1. ordered Al₀.₅In₁.₅Se₅ (space group P1): r2SCAN+D3(BJ) energy of formation -0.51 eV per atom
2. V₂OH₄ (space group C2/m): r2SCAN energy of formation -0.55 eV per atom
3. InAl4AsP4 (space group Imm2): PBEsol energy of formation -0.47 eV per atom
4. ZnGaNO (space group Pmc2₁): SevenNet-l3i5 (machine-learned potential) energy of formation -0.95 eV per atom
5. NiCu₅Al₆ (space group Cmmm): r2SCAN energy of formation -0.28 eV per atom
6. Cu₂HfS₂Se (space group C2/m): HSE06 energy of formation -1.00 eV per atom
7. NiSe (nickel monoselenide) (space group P-3m1), atomically thin sheet, 1-layer slab: r2SCAN+rVV10 energy of formation -0.20 eV per atom
8. α-CTa2 (space group P-3m1): PET-MAD-S 1.6 (machine-learned potential) energy of formation -0.72 eV per atom [experiment: formation enthalpy -203 kJ/mol, or -0.7013 eV/atom (298 K)]
9. TiFe₂Co₅ (space group I4/mmm): optPBE-vdW (remark: doubtful: it includes the strain energy of another functional's geometry) energy of formation -0.10 eV per atom
10. Ba₄AgZn (space group P4/mmm): PET-MAD-S 1.6 (machine-learned potential) energy of formation -0.16 eV per atom
11. Ni₃AlZn₂Ga (space group C2/m): PBEsol energy of formation -0.34 eV per atom
12. Au₈Ga₂Sb (space group C2/m): PBEsol energy of formation -0.06 eV per atom
13. HgZn₃STe₃ (space group Amm2): r2SCAN+rVV10 energy of formation -0.49 eV per atom
14. Ba₂Sr₄Bi₃O₂ (space group I4/mmm): PBEsol energy of formation -1.59 eV per atom
15. Sc₂WBiO₈ (space group Cmmm): r2SCAN+rVV10 energy of formation -2.69 eV per atom
16. La₂SnSe₅ (space group Pbam): LDA (remark: doubtful: it includes the strain energy of another functional's geometry) energy of formation -1.42 eV per atom